tetragonal CrN (chromium nitride) (space group I4/m), (110) face, 15.9 Å film by SOGGA -> work function Φ 4.77 eV
D03 Fe3Ga (space group Fm-3m), Al substituting for Ga, 1 in 8 by DFT (r2SCAN) -> near-Fermi-level density of states (DOS, window half-width ≈ 0.4 eV) 0.742 states/eV per atom, spin polarisation of the electronic states near the Fermi level -54.91 %, total spin magnetic moment of the cell 60.9 μB, maximum spin magnetic moment on a single atom 2.708 μB
MnBiSe₂Br, (001)-oriented slab, about 13 Å thick, with As for the outermost Bi by HSE12 -> magnetic moment per atom 1.00 μB per atom
VW3N4 (space group Imm2), (100) surface, 4.2 Å film by hybrid DFT (HSE06) -> calculated electronic band gap 0.00 eV
orthorhombic K₂NaI₃(100) surface (space group Immm), 4.8 Å film by PBEsol+D3(BJ) -> ionization energy 5.80 eV
inverse Heusler Fe2CoSi (space group F-43m), (110) surface, 7.8 Å film by DFT (PBEsol) -> maximum spin magnetic moment on a single atom 2.736 μB
cubic Ba₂UNiO₆ (space group Fm-3m), neutral lithium at an interstitial site (Liᵢ), 40-atom cell, from the pure elements by DFT (PBEsol) -> formation energy 0.46 eV
monoclinic Ba₂V₃O₉ (space group P2₁) by DFT (r2SCAN) (remark: doubtful) -> calculated maximum bandgap in the neighbourhood of the Fermi energy 1.357 eV
tetragonal Zr₂N₂O(100) surface (space group I4/mmm), 8.0 Å film by HLE16 -> ionization energy 5.76 eV
orthorhombic Ru₂PtGa₃ (space group Cmmm) by DFT (r2SCAN) -> near-Fermi-level density of states (DOS, window half-width ≈ 0.2 eV) 0.211 states/eV per atom
Sr2Sb2Te (space group I4/mmm), (101) surface, 4.2 Å film by hybrid DFT (HSE06) -> calculated electronic band gap 0.94 eV
MgTe (space group R-3m), Bi substituting for Mg, 1 in 14 by r2SCAN+D3(BJ) -> total spin magnetic moment of the cell 1 μB, maximum spin magnetic moment on a single atom 0.401 μB
hexagonal Ge₅Si(10-11) surface (space group P-62m), 8.8 Å film, hydrogen-capped by HSEsol -> calculated electronic band gap 1.94 eV
trigonal Li₂PbF₆ (lithium hexafluoroplumbate) (space group P-31m), (11-20) face, 7.6 Å film by hybrid DFT (HSE06) -> ionization energy 9.16 eV
tetragonal Si₃GeO₈ (space group P-4) by DFT (r2SCAN) -> mean atomic volume 15.1 Å³ per atom
orthorhombic K₂PbO₃ (potassium plumbate) (space group Cmc2₁), phosphorus dopant on an oxygen site (P(O)) (next to 2 Pb), 1 in 18 by r2SCAN+rVV10 -> total spin magnetic moment of the cell 1 μB, maximum spin magnetic moment on a single atom 0.579 μB
rhombohedral Mg₃Al₂Se₆ (space group R3), zinc dopant on a magnesium site (Zn(Mg)), 1 in 9 by DFT (r2SCAN) -> unit-cell parameter a 7.118 angstrom, unit cell dimension c 19.65 angstrom, ⟨dNN⟩ (dopant site, 4-fold coordination) 2.472 angstrom, change in cell volume per atom -1.085 %
monoclinic CdIn₂SnAs₃P (space group Cm) by DFT (r2SCAN) (remark: doubtful: the gap is so narrow that the bands may be inverted) -> hole effective mass mh* harmonically averaged over directions 0.052 m0
triclinic Sn₃GeSe₄S₄ (space group P1) by DFT-LDA (remark: doubtful: it includes the strain energy of another functional's geometry) -> energy relative to the composition-weighted average of GeSeS and SnSeS in their Pc forms -0.134 meV per atom
YNi2Al2 (space group I4/mmm), (100) surface, 3.9 Å film by DFT-LDA -> near-Fermi-level density of states (DOS, window half-width ≈ 0.2 eV) 1.100 states/eV per atom
CuCrS2 (space group R3m), (11-20) surface, 6.9 Å film by DFT (r2SCAN) -> magnetic moment per atom 0.75 μB per atom
NaBeAs (space group P63/mmc), neutral As vacancy, 54-atom cell by DFT (r2SCAN) -> total spin magnetic moment of the cell 1 μB, maximum spin magnetic moment on a single atom 0.038 μB
tetragonal MgC₂ (magnesium acetylide) (space group P4₂/mnm), (100) face, 7.8 Å film by DFT (r2SCAN) -> specific surface energy 1.16 J/m^2
rhombohedral YNi₄Ga₂Al(10-10) surface (space group R-3m), 3.5 Å film by HISS -> work function Φ 3.50 eV